TiZn2O4 (Imma) was studied in r2SCAN, where its ΔE(VB1–VB2) equals 0.11 eV. InHg2AgS4 (Cm) was studied in r²SCAN+rVV10, where its modulus of rigidity (G) equals 13.0 GPa, its modulus of elasticity in tension equals 36.1 GPa, its ν equals 0.39, its mass per unit volume equals 6.27 g/cm3, its bulk modulus of elasticity equals 55.4 GPa and its universal elastic anisotropy (A_U) equals 0.32.